| Compound | Symmetry | Case | Theory | Remark | Maximum zone-center phonon frequency (no LO-TO splitting) [cm^-1] |
|---|---|---|---|---|---|
| AgFe2S4 | No. 227 | - | SevenNet-0 (machine-learned potential) | not the ground state; without LO-TO splitting | 372 |
| AlCoTi2 | No. 139 | - | PET-OMat-S (machine-learned potential) | without LO-TO splitting | 332 |
| Ge6Si5Sn | No. 156 | - | GFN1-xTB (tight binding) | without LO-TO splitting | 447 |
| AlHf2Zn | No. 47 | - | MACE-MPA-0 (machine-learned potential) | without LO-TO splitting | 271 |
| Mg3Y3AgCuZn | P-6 | - | PET-OMat-S (machine-learned potential) | without LO-TO splitting | 251 |
| Cu9Se8 | No. 225 | - | SevenNet-l3i5 (machine-learned potential) | without LO-TO splitting | 215 |
| Cu3FrS2 | No. 164 | - | PET-MAD-S 1.6+D3(BJ) (machine-learned potential) | doubtful: it relaxed to a cell whose proportions differ from the given one's by over 8%; without LO-TO splitting | 407 |
| Zr3Ni4 | I4/mmm | - | GGA-PBEsol | without LO-TO splitting | 215 |
| Al2CrNi | No. 123 | - | GGA-PBEsol | without LO-TO splitting | 340 |
| CCrFe2Sc | No. 123 | - | DFT-LDA | without LO-TO splitting | 705 |
| Ga2InLaPd | No. 44 | - | PET-OMat-S (machine-learned potential) | without LO-TO splitting | 223 |
| AlF8Nb | No. 38 | - | PET-MAD-S 1.6+D3(BJ) (machine-learned potential) | without LO-TO splitting | 863 |
| VSTe | I212121 | - | MACE-MPA-0 (machine-learned potential) | without LO-TO splitting | 394 |
| Zn2Pb2SbPAs2 | P1 | - | PET-OMAD-S (machine-learned potential) | without LO-TO splitting | 321 |
| rock-salt BiLu | No. 225 | uniaxial ε_[001] = -1.5%, ε⊥ = 0 | PET-OMAD-S (machine-learned potential) | without LO-TO splitting | 110 |
| V4CrCN4 | I4mm | - | SevenNet-l3i5 (machine-learned potential) | without LO-TO splitting | 836 |
| Al3Ba7O2 | No. 65 | - | r2SCAN meta-GGA | without LO-TO splitting | 260 |
| Cu6TiY2 | No. 191 | - | GGA-PBEsol | without LO-TO splitting | 264 |
| MgZn2Se3 | I-4m2 | - | SevenNet-l3i5 (machine-learned potential) | without LO-TO splitting | 295 |
| MnNbZn6 | No. 123 | - | HSE06 hybrid DFT | without LO-TO splitting | 231 |
| Al4La2NiSi2 | No. 139 | - | MACE-MPA-0 (machine-learned potential) | without LO-TO splitting | 331 |
| AlGa3N2Sb2 | No. 6 | - | PET-OMat-S (machine-learned potential) | without LO-TO splitting | 678 |
| AsCa2Cu2P | No. 187 | - | PET-MAD-S 1.6 (machine-learned potential) | without LO-TO splitting | 259 |
| RuNi2Cu2Al5 | P4mm | - | PET-OMat-S (machine-learned potential) | without LO-TO splitting | 394 |
| Al2NP | Cm | - | PET-OMat-S (machine-learned potential) | without LO-TO splitting | 665 |
| AlGaNi6Si4 | No. 191 | - | HSE06 hybrid DFT | without LO-TO splitting | 454 |
| Ge2NiPd | No. 11 | - | GGA-PBEsol | without LO-TO splitting | 260 |
| Mg2HfTiIr2Zn2 | P-4m2 | - | HSE06 hybrid DFT | without LO-TO splitting | 320 |
| LiGaC | P63/mmc | - | PET-OMAD-S (machine-learned potential) | without LO-TO splitting | 659 |
| AgAu2Cu2In | No. 156 | - | SevenNet-0 (machine-learned potential) | without LO-TO splitting | 158 |
| Na3Te4V | No. 215 | - | GGA-PBEsol | without LO-TO splitting | 308 |
| AuCdAlTe3 | Cm | - | PET-MAD-S 1.6 (machine-learned potential) | without LO-TO splitting | 323 |